Computed values

Q: What does PBE0-D3(BJ)//ωB97X-D3(BJ) give for the gas-phase dissociative electron attachment e⁻ + Me2NNH2 → CH3N(CH2)NH2 + H⁻ (parent molecule: 1,1-dimethylhydrazine) (remark: not checked against measurements)?
A: The 0 K thermochemical threshold energy is 3.18 eV.

Q: What does HSE06 hybrid DFT give for a substitutional Ni atom (NiC) in C (space group Fd-3m, cubic) (ground-state configuration in each charge state) (remark: the spin is unsure)?
A: The relaxation volume of the defect with charge 0 is 8.0 Å³, the formation energy sensitivity to equibiaxial tensile strain in the (001) plane for the defect with charge 0, ∂E_form/∂ε is -416 meV/%, the strain derivative of the defect formation energy for uniaxial stress along [110] (tensile strain positive), charge state 0, minimum over defect orientations is -254 meV/% and the strain derivative of the defect formation energy for uniaxial stress along [110] (tensile strain positive), charge state 0, maximum over defect orientations is -158 meV/%.

Task: estimate the a collision-limit estimate on ωB97M-V//PBE0-D3(BJ) result for the gas-phase reaction SiPh(NMe2)3 → Si(NMe2)3 + Ph (remark: not checked against measurements).
Answer: log10 of an upper bound on the high-pressure rate constant in s⁻¹ at 200 °C -28.2, log10 of an upper bound on the high-pressure rate constant in s⁻¹ at 300 °C -19.7 and log10 of an upper bound on the high-pressure rate constant in s⁻¹ at 400 °C -13.7

Task: estimate the r2SCAN+rVV10//rev-vdW-DF2 result for the reaction Ru(EtCp)(dmpd)* → Ru(EtCp)* + dmpd* on Ru(0001) precovered with 5.0 H per nm² (1.59 nm² cell, dmpd: 2,4-dimethylpentadienyl) (remark: the same calculation in rev-vdW-DF2 missed its lab check on clean surfaces' barriers; the search may have missed a lower arrangement of the layer; DFT didn't follow the whole path).
Answer: forward activation barrier from the adsorbed reactant 0.63 eV

Q: What does r2SCAN+rVV10 give for free-standing Al2O3(-201) (θ parent phase, C2/m, thickness of 4 cation layers) (indices based on a 11.8 × 2.9 × 5.6 Å unit cell, bare surfaces) (remark: not checked against measurements; the film left that phase as it relaxed, and what it became depends on the search)?
A: The avg. bond length of surface O (CN = 3) is 1.80 Å and the mean Bader charge of 3-coordinate oxygen at the surface is -1.64 e.

Task: estimate the r2SCAN on HSE06 geometries result for Fe on In's site in bixbyite In2O3 (space group Ia-3) (charge +1, spin 2, on the In site with 6 O at a mean 2.19 Å, about C2 symmetry, nucleus: In with 6 O at 2.12 to 2.29 Å, 3.33 Å from the atom with the most spin, mean of 2 alike) (remark: the sign means little, as η is near 1).
Answer: ¹¹⁵In nuclear quadrupole coupling constant 116 MHz

Q: What does PBEsol ΔSCF on r2SCAN+rVV10 geometries give for a Cl atom (in Cl3Ti; bonded to Ti, and to 2 Hf of the surface) of reacted TiCl4 (split into Cl3Ti (on Hf and O) and Cl (on Hf)) on bare monoclinic HfO2(001) (coverage 0.95 per nm²) (remark: not checked against measurements; the surface is metastable, as it has a lower form; other products may be lower)?
A: The Cl 2p3/2 core-level shift (CLS) from the line of Cl bound to Ti in gas-phase TiCl4 is -0.59 eV.

Q: What does DD-r2SCAN give for C on Ge's site next to a vacancy of Ge in diamond-cubic Ge (space group Fd-3m) (net spin 0 μB at charge 0 and 1 μB at charge -1) (remark: the spin is unsure; may be a broken-symmetry spin state; such values missed their lab check)?
A: The photon energy of vertical emission on electron capture at charge 0, if radiative is 0.48 eV and the vertical excitation energy from the VBM to the defect level, initial charge state 0 is 0.22 eV.

Q: What does r2SCAN-D4//ωB97X-D3(BJ) give for the gas-phase protolysis Pt(MeCp)(CH3)3 + HCOOH → Pt(HCOO)(CH3)3 + MeCpH (MeCpH: 1-methylcyclopentadiene) (remark: the same calculation in ωB97M-V missed its lab check on transition metals' reaction enthalpies)?
A: The heat of reaction ΔH at 298 K is 35.5 kJ mol⁻¹.

Task: estimate the transition-state theory on optB88-vdW//r2SCAN+rVV10 result for MoO2Cl2 adsorbed on a full inhibitor layer of 1,3-dimethylimidazol-2-ylidene (bound by IMe → C5H7N2* + ½ H2; 3.4 per nm²) on clean TiN(100) (10 Pa gas pressure, 1.78 nm² cell) (remark: not checked against measurements; its electronic state is in doubt; with estimated vibrations).
Answer: log10 of the equilibrium fractional coverage by the intact molecule at 400 °C, ignoring reactions 0.0

Task: estimate the rev-vdW-DF2 result for the surface reaction HCl* + O* → OH* + Cl* on the Al-terminated RuAl(100) surface (remark: not checked against measurements).
Answer: reaction energy at infinite separation of the adsorbed species -1.90 eV

Task: estimate the HSE06 hybrid DFT result for substitutional N at the O site in low-density amorphous InGaZnO4 (ρ = 5.24 g/cm³) (original O-site coordination: Ga, Zn and In at 1.91, 1.95 and 2.17 Å, respectively) (remark: a learned potential made the glass; not checked against measurements, and a related check on crystals missed; a single hole may be bound too weakly; one site in one model).
Answer: effective correlation energy U 0.69 eV

Task: estimate the r2SCAN meta-GGA result for an O atom (bonded to 3 In and 1 Zn; 3.34 Å from the defect) at an O vacancy (charge +2; the missing O was bonded to 3 In and 1 Zn; nearest metals In at 2.3 Å, In at 2.7 Å, Zn at 2.7 Å, In at 2.8 Å and In at 3.4 Å) in amorphous In-Ga-Zn oxide (In:Ga:Zn = 5:1:3) (remark: not checked against measurements; a learned potential made the glass; includes a lasting rearrangement of the glass; without the cell's charged background, about 0.2 eV higher per unit of positive charge; with the core hole its sign may differ).
Answer: O 1s binding energy shift without final-state effects, relative to the O average in the defect-free film 0.15 eV and initial-state chemical shift of the O 1s XPS binding energy from the same atom's defect-free value -0.10 eV

Q: What does r2SCAN ΔSCF on r2SCAN+rVV10 geometries give for a surface Si atom (bonded to H and 2 Si, and to Co of the adsorbate; 0.3 Å above the adsorbate-free surface's top heavy atom) beside the adsorbed product of the step Si-H* + CoCp2 → Si-Co(C5H5)* + CpH on H–Si(100)(2×1) with one Si–H bond per dimer atom (adsorbed at an areal density of 0.85/nm²) (remark: its lab check passed, but had no case like this; the product may have lower forms)?
A: The binding energy E_b of the silicon 2p3/2 level with respect to the vacuum level of the surface without adsorbates (calibrated to one measured line) is 104.10 eV, the Si 2p3/2 relative binding energy (substrate line set to zero) is 0.25 eV, the initial-state contribution to the Si 2p3/2 core-level shift relative to the substrate peak is 0.09 eV and the Si 2p3/2 final-state shift vs. the substrate line is 0.16 eV.

Q: What does r2SCAN with half a core hole give for an O atom (neighbours Ga at 1.90 Å (which has 5 O), In at 2.09 Å (5 O), In at 2.22 Å (6 O)) in amorphous In-Ga-Zn oxide (In:Ga:Zn = 1:3:2) (defect-free, quenched sample 2, 1 eV broadening, energy scale calibrated to ZnO's measured peak) (remark: such values missed their lab check; a learned potential made the glass)?
A: The oxygen K-edge XAS onset (0.25 Mb cross-section threshold) is 531.39 eV, the normalized first moment of the O K-edge XAS spectrum over 528–548 eV is 538.74 eV, the O K-edge NEXAFS peak position (1st of 3) is 533.4 eV, the E_peak (O K-edge XAS, 2nd of 3 peaks) is 543.2 eV and the position of the 3rd of 3 oxygen K-edge X-ray absorption peaks is 545.8 eV.

Task: estimate the HSE06 on r2SCAN+rVV10 geometries result for orthorhombic (oIII, Pca2_1) HfO2 with 1.56% of its oxygen sites left vacant without charge compensation ((111) film at 0% biaxial strain, Hf32O63 cell, uniform polarization reversal through the tetragonal structure).
Answer: computed energy band gap (at the transition state) 2.65 eV

Task: estimate the r2SCAN with HSE06 band edges result for interstitial Ag in 3C-SiC (space group F-43m) (remark: a lower state may be missing; a further charge may be stable).
Answer: maximum stable charge state 1 e and q_min (lowest stable charge state) 0.00 e

Q: What does rev-vdW-DF2 give for the band of the symmetric N-H stretch of weakly hydrogen-bonded NH2 bonded to Si (one mode per cell) at the reacting site after the step N-H* + SiMe3Cl → N-SiMe3* + HCl on β-Si3N4(0001) with 6.0 NH2 and 6.0 NH per nm² (1.5 nm² cell) (remark: the product may have lower forms)?
A: The average length of the stretching bonds is 1.019 Å.

Q: What does r2SCAN meta-GGA give for substitutional Au on the Ga site (AuGa) in monoclinic Ga2O3 (ground-state configuration in each charge state) (remark: not checked against measurements)?
A: The lowest principal value of the force dipole tensor at defect charge q = +2, Fermi level at the top of the valence band (positive when it dilates the crystal) is 2.4 eV, the middle of the three eigenvalues of the elastic dipole P, charge state q = +2, Fermi level pinned at the VBM, P > 0 for expansion is 6.7 eV and the maximum principal elastic dipole, charge +2, E_F − E_VBM = 0 (positive for expansion) is 7.2 eV.

Task: estimate the r2SCAN meta-GGA result for Ti on an interfacial Si site (coincidence interface, Si-terminated CoSi2(111) / β-Si3N4(0001)) (one solute per 0.49 nm² of interface, lattice-matched at 4:1 surface cells with a 0° twist, mismatch strain of -1.2% and -1.2% taken up by Si3N4) (remark: not checked against measurements; an idealized interface, with no sites tried inside the Si3N4).
Answer: E_seg at the most stable segregation site, relative to a substitutional site in bulk CoSi2 (negative if bound) -0.33 eV

Q: What does r2SCAN-D4//ωB97X-D3(BJ) give for the gas-phase dissociative ionization e⁻ + GeMe3(SMe) → GeMe2(SMe) + CH3⁺ + 2 e⁻ (remark: not checked against measurements)?
A: The 0 K thermochemical threshold energy is 13.17 eV.

Task: estimate the PBEsol ΔSCF on r2SCAN+rVV10 geometries result for an N atom (in C9H17HfN2O3; bonded to 2 C and Hf; accepting an H bond from O; one of 2 alike) of the adsorbed product of the step O-Hf(C5H5)(NMe2)2* + O3 → O-Hf(NMe2)2(C5H5O3)* (earlier: HfCp(NMe2)3 binds at O-H and loses NMe2 as HNMe2) on α-cristobalite SiO2(101) with 4.9 single silanols per nm² (coverage 0.61 per nm²) (remark: not checked against measurements; the product may have lower forms).
Answer: ΔBE(N 1s) vs. N bonded to 2 C and 1 Hf in HfCp(NMe2)3(g) 0.48 eV

Task: estimate the optB88-vdW//rev-vdW-DF2 result for the reaction Mo(PhEt)2(g) + 16 H2O(g) → Mo(s) + 16 CO(g) + 26 H2(g) (PhEt: ethylbenzene) (remark: this method missed its lab check, putting depositions too far uphill).
Answer: ΔE_elec of reaction 25.84 eV, Gibbs free energy of reaction at 200 °C and 1 bar partial pressure of each gas 4.36 eV, Gibbs free energy of reaction at 300 °C and 1 bar partial pressure of each gas 1.04 eV and Gibbs free energy of reaction at 400 °C and 1 bar partial pressure of each gas -2.32 eV

Task: estimate the HSE06 hybrid DFT result for Ta2AlC MAX phase (space group P63/mmc) (remark: not checked against measurements).
Answer: ballistic conductance per unit area across the (0001) plane 0.236 ×10¹⁵ S/m², ballistic conductance per unit area across the (10-10) plane 0.637 ×10¹⁵ S/m², ballistic conductance per unit area across the (11-20) plane 0.654 ×10¹⁵ S/m², ballistic conductance per unit area across the (10-11) plane 0.629 ×10¹⁵ S/m² and mean ballistic G/A, averaged over all planes 0.541 ×10¹⁵ S/m²